DFT results

The (110) surface plane of thallium indium bromide Tl₄InBr₅ [I4/m] (7.3 Å film) was studied in vdW-DF2, where its ionization potential (IP) equals 5.3 eV.

IrZn₁₅ intermetallic [P6̄m2] was studied in r²SCAN+SOC, where its average DOS within approximately ±0.4 eV of the Fermi level equals 0.222 states/eV per atom.

A neutral O interstitial in Cu6BiO8 [Fm-3m] (30-atom cell) was studied in HSE06, where its average DOS within approximately ±0.4 eV of the Fermi level equals 0.412 states/eV per atom.

CuGaTe2 [P3m1] was studied in r2SCAN, where its atomic volume equals 28 Å3/atom.

Neutral Cd on the Zn site (site 1 of 4) in ordered Cd₀.₃₇₅Zn₀.₆₂₅Te [Pmm2] (32-atom cell, from the pure elements) was studied in LDA (remark: doubtful: it includes the strain energy of another functional's geometry), where its energy of formation equals -0.1 eV.

PuTe [Fm-3m] was studied in PBEsol, where its average DOS within approximately ±0.4 eV of the Fermi level equals 3.406 states/eV per atom, its spin polarization near EF equals 92.98 % and its maximum atom-resolved spin moment equals 5.234 Bohr magnetons.

Within vdW-DF3-opt1, the (010) surface of SrCuZn2Ga [Imm2] (8.5 Å film) (remark: doubtful: it includes the strain energy of another functional's geometry) is found to have an E_surf of 1.0 J/m².

Ca3MgO12 [C2] was studied in PBEsol+D3(BJ) (remark: doubtful: it includes the strain energy of another functional's geometry), where its enthalpy of formation equals -1.6 eV atom⁻¹.

A Ge dopant on a Mg site in cubic trimagnesium dinitride (1 in 24) was studied in HISS, where its computed energy separation between the highest filled and lowest empty states equals 1.645 eV.

Within r2SCAN, an Ir dopant on a Co site in Co₂NiAg intermetallic [I4/mmm] (1 in 18) is found to have an average DOS within approximately ±0.4 eV of the Fermi level of 0.857 states/eV per atom, a spin polarization near EF of -69.01 %, a net spin magnetization integrated over the cell of 39.54 Bohr magnetons and a maximum atom-resolved spin moment of 2.065 Bohr magnetons.

Within r²SCAN+rVV10, a Mo dopant on a Cr site in calcium chromium nickel arsenide CaCrNiAs₂ [I4̄m2] (1 in 5) (remark: doubtful) is found to have an average DOS within approximately ±0.4 eV of the Fermi level of 0.393 states/eV per atom, a spin polarization near EF of 61.57 %, a net spin magnetization integrated over the cell of 10 Bohr magnetons and a maximum atom-resolved spin moment of 2.898 Bohr magnetons.

Within MS0, a Ca dopant on a Ba site (4-fold site) in barium yttrium antimonide Ba₃YSb₃ [C2/c] (1 in 12) is found to have a computed max. energy gap near EF of 0.607 eV and a computed energy separation between the highest filled and lowest empty states of 0.607 eV.

Within PET-OMat-S (machine-learned potential), Hg₂Cd₃S₄Te [Imm2] is found to have an atomic volume of 28 Å3/atom.

The (001) surface of Ca2AgGaN [P21/m] (22.1 Å film) was studied in PBEsol, where its computed bandgap equals 0.0 eV.

A Zn dopant on a Ga site (5-fold site) in Ca₂Pt₄AgGa₃ intermetallic [P4̄m2] (1 in 12) was studied in HSE06, where its average DOS within approximately ±0.4 eV of the Fermi level equals 0.298 states/eV per atom.

Within TASK, EuHgGeSe4 [Ama2] is found to have a maximum atom-resolved spin moment of 6.545 Bohr magnetons.